PbSeO3 in P21/m, Pb migration by the vacancy mechanism, charge: 2, path: the easiest by HSE06 on a learned potential's paths => migration barrier 1.23 eV
TiO2 in I4_1/amd, tetragonal, interstitial W diffusion, anatase, charge state +6 by HSE06 (remark: In r2SCAN a form with the displaced host atom further from the guest, or the host further rearranged, lies up to 0.5 eV below the lowest compact form) => 3D migration barrier 2.69 eV